Calculated properties

orthorhombic WRu3O8 (Pmmm), neutral ruthenium vacancy (site 1 of 3), supercell of 24 atoms; PBEsol; density of states within about 0.4 eV of the Fermi energy: 0.538 states/eV per atom
cubic Si4GeC3 (P-43m), neutral interstitial germanium, supercell of 32 atoms; LDA; density of states within about 0.4 eV of the Fermi energy: 0.101 states/eV per atom
orthorhombic Sr2Ni2SiGe (Pmm2), neutral silicon vacancy, supercell of 24 atoms; r²SCAN; density of states within about 0.4 eV of the Fermi energy: 0.716 states/eV per atom
IrPtSi2 (P21/m), Ga substituting for Si (6-fold site), 12.5% Ga; PBE; density of states within about 0.4 eV of the Fermi energy: 0.189 states/eV per atom
trigonal TiSSe (P3m1), neutral titanium vacancy, supercell of 27 atoms; PBE+D3(BJ); density of states within about 0.4 eV of the Fermi energy: 0.339 states/eV per atom
orthorhombic Si2CGe (Pmn2_1); PBEsol (remark: doubtful); density of states within about 0.4 eV of the Fermi energy: 0.117 states/eV per atom
Na6ZnGa2 (C2/m); RPBE; density of states within about 0.4 eV of the Fermi energy: 0.428 states/eV per atom
orthorhombic AgCuAs2S2 (Pmn2_1); LDA; density of states within about 0.4 eV of the Fermi energy: 0.103 states/eV per atom
Si4CGe3 (P1), B substituting for C, 1 in 4; r²SCAN; density of states within about 0.4 eV of the Fermi energy: 0.093 states/eV per atom
trigonal Co9Pd5 (P3m1); PBEsol; density of states within about 0.4 eV of the Fermi energy: 0.989 states/eV per atom; DOS spin polarization near E_F: -60.52 %; maximum atom-resolved spin moment: 1.921 μB
CoSi2 (I4/mmm), under +1% of biaxial strain in the (001) plane; PBEsol; density of states within about 0.4 eV of the Fermi energy: 0.358 states/eV per atom
Zr3TaC4 (Pm-3m); PBEsol; density of states within about 0.4 eV of the Fermi energy: 0.220 states/eV per atom; G_VRH: 191.2 GPa; modulus of elasticity (Hill average): 461.8 GPa; polycrystalline Poisson's ratio ν (Hill average): 0.207; polycrystalline longitudinal sound velocity: 7.780 km s⁻¹; aggregate shear-wave velocity V_S: 4.728 km s⁻¹
orthorhombic ordered Zr0.5Ti0.5H (Pmmm), hafnium incorporated on the titanium sublattice, 1 out of 8; PBE; density of states within about 0.4 eV of the Fermi energy: 0.592 states/eV per atom
rhombohedral ScSbSeTe2 (R3m), neutral tellurium vacancy (next to 3 Sc), biaxially strained by -1% in the (0001) plane (ordered-cell indices), supercell of 35 atoms; PBEsol (remark: doubtful); density of states within about 0.4 eV of the Fermi energy: 0.274 states/eV per atom
Ti5TaAl2C4 (P3m1); rev-vdW-DF2; density of states within about 0.4 eV of the Fermi energy: 0.321 states/eV per atom
Fe2Ni (Immm); r²SCAN; density of states within about 0.4 eV of the Fermi energy: 0.647 states/eV per atom; DOS spin polarization near E_F: -56.33 %; maximum atom-resolved spin moment: 2.873 μB
hexagonal CrTaC2 (P-6); LDA; density of states within about 0.4 eV of the Fermi energy: 0.447 states/eV per atom
monoclinic ordered Sn2.5Ge0.5C2 (Cm), neutral carbon vacancy (site 4 of 4), supercell of 30 atoms; r²SCAN; density of states within about 0.4 eV of the Fermi energy: 0.213 states/eV per atom
orthorhombic PtNiAl2 (Pmn2_1); r²SCAN; density of states within about 0.4 eV of the Fermi energy: 0.343 states/eV per atom
HfZr4N5 (R-3m), Sn substituting for Zr (site 1 of 2), 8.33% Sn; PBE; density of states within about 0.4 eV of the Fermi energy: 0.311 states/eV per atom
rhombohedral Li4MgHg2Ge (R3m), lead incorporated on the mercury sublattice (8-fold site), 1 out of 8; PBEsol; density of states within about 0.4 eV of the Fermi energy: 0.230 states/eV per atom
rhombohedral Ti2Al5 (R-3m), silicon incorporated on the aluminum sublattice (site 1 of 3), 20% Si doping; PBE; density of states within about 0.4 eV of the Fermi energy: 0.686 states/eV per atom
rutile VO2 (P4_2/mnm), bismuth incorporated on the vanadium sublattice, 25% Bi doping; PBEsol; density of states within about 0.4 eV of the Fermi energy: 0.431 states/eV per atom; DOS spin polarization near E_F: 76.66 %; total magnetization of the cell: 2.007 μB; maximum atom-resolved spin moment: 0.833 μB
trigonal Hf6O (P-31c), phosphorus incorporated on the oxygen sublattice, 1 out of 6; r²SCAN+rVV10; density of states within about 0.4 eV of the Fermi energy: 0.524 states/eV per atom
orthorhombic TiMo2 (Fmmm), zirconium incorporated on the titanium sublattice, 12.5% Zr doping; AM05; density of states within about 0.4 eV of the Fermi energy: 0.949 states/eV per atom
orthorhombic Ta2WSi6 (C222); PBE; density of states within about 0.4 eV of the Fermi energy: 0.280 states/eV per atom
yuanjiangite (AuSn), copper incorporated on the gold sublattice, 25% Cu doping; PW91; density of states within about 0.4 eV of the Fermi energy: 0.366 states/eV per atom
tetragonal WRe2O9 (P4/mmm), nitrogen incorporated on the oxygen sublattice (site 1 of 4), 11.1% N doping; PBEsol (remark: doubtful); density of states within about 0.4 eV of the Fermi energy: 0.178 states/eV per atom
orthorhombic HfZrNb2N4 (Pmm2); rSCAN; density of states within about 0.4 eV of the Fermi energy: 0.358 states/eV per atom
ZrTa2C3 (C2/m), W substituting for Ta (site 2 of 2), 25% W; PBE; density of states within about 0.4 eV of the Fermi energy: 0.314 states/eV per atom
tetragonal SrScB4C4 (P4/m), tungsten incorporated on the scandium sublattice, 1 out of 4; PBE; density of states within about 0.4 eV of the Fermi energy: 0.069 states/eV per atom
Zr3Mn2Ga6 (Pmmn), Ge substituting for Ga (9-fold site), 4.17% Ge; PBEsol; density of states within about 0.4 eV of the Fermi energy: 0.524 states/eV per atom; DOS spin polarization near E_F: 3.75 %; total magnetization of the cell: 13.79 μB; maximum atom-resolved spin moment: 2.009 μB